Calculated properties

| compound | symmetry | theory | remark | energy of mixing from Ba4Sn3Ge9 and Ba4Si3Ge9 in the Cm structure [meV/atom] |
|---|---|---|---|---|
| Ba4SnSi2Ge9 | Cm | DFT (PBEsol) | - | 6.156 |
| Ba<sub>4</sub>Sn<sub>2</sub>SiGe<sub>9</sub> | Cm | hybrid DFT (HSE06) | doubtful: it includes the strain energy of another functional's geometry | 3.448 |